Computed values

1. wurtzite ZnO [P63mc], F on O's site next to interstitial H, net spin 1 μB at charge +1 and 0 μB at charge 0: DD-r²SCAN (remark: one charge is never the lowest (negative U); the pair isn't bound at some charges; one vibration describes it poorly; such barriers missed their lab check, and real ones can be far lower) classical electron capture barrier at charge +1 from the configuration coordinate diagram 0.05 eV, Marcus barrier for electron capture in charge state +1 0.03 eV, hole capture barrier from Marcus theory (initial charge state 0) 0.01 eV
2. TiSi [Pnma], I migration by the interstitial mechanism, at rest I takes a site of Si and pushes that atom out, in the fastest direction, along [100], under 1 bar each of HI and H2, as if the solution stayed dilute and no compound formed: RPBE + harmonic transition-state theory on rescaled r²SCAN geometries and vibrations (remark: not checked against measurements; the lowest interstitial has a host atom off its site, which may take a high barrier to reach; in the undisturbed crystal it would dissolve less, bind to vacancies much more strongly and perhaps move faster; the small cell strains the interstitial, raising its energy; the small cell strains the saddle, raising its energy; one saddle of the network is mostly a move of host atoms, with an assumed prefactor) log10 P (permeability in atoms/m/s, T = 100 °C) -117.8, log10 P (permeability in atoms/m/s, T = 400 °C) -57.7, log10 P (permeability in atoms/m/s, T = 800 °C) -29.8
3. amorphous Ru45W30N25, melt-quenched, atoms at rest: r²SCAN + Kubo-Greenwood on PBEsol geometries (remark: this method missed its lab check on glasses; a learned potential made the glass) residual electrical resistivity 165 μΩ·cm
4. CaF$_{2}$ [Fm$\bar{3}$m], $\mathrm{Y_{Ca}}$-$\mathrm{F_{i}}$ complex, global-minimum configuration found for each charge state: DD-r²SCAN (remark: not checked against measurements) Ω$_{rel}$ at q = 0 3.4 Å3, minimum dE_f/dε over defect orientations for biaxial tensile strain in the (001) plane, charge state 0 -32 meV/%, largest (most positive or least negative) strain derivative of the formation energy among defect orientations, (001) biaxial tension, q = 0 -27 meV/%, minimum ∂E$_{form}$/∂ε over orientations, uniaxial tension along [110] with lateral relaxation, charge state 0 -9 meV/%, highest slope of formation energy vs. tensile strain among defect orientations, uniaxial stress along [110], charge 0 -8 meV/%